transition-state theory on HSE06-D3(BJ)//r²SCAN+rVV10 (no better than guessing on published processes) predicts that the initial uptake of dicarbonyl(methylcyclopentadienyl)(nitrosyl)molybdenum with no inhibitor on Cu2O(100) (native Cu oxide model, 5.6 bridging OH/nm²) vs. a-SiO2 (4.1 OH/nm²) (precursor at 10 Pa) (remark: r2SCAN+rVV10 missed its lab check on sticking probabilities; first steps on ideal surfaces, not a film's selectivity; one patch of a glass that a learned potential made; the slab has a lower form; this approach missed its lab check on selectivity) has an orders of magnitude in uptake-rate ratio, oxidized Cu over SiO2, at 150 °C of 2.8, an orders of magnitude in uptake-rate ratio, oxidized Cu over SiO2, at 250 °C of 2.2 and an orders of magnitude in uptake-rate ratio, oxidized Cu over SiO2, at 350 °C of 1.7.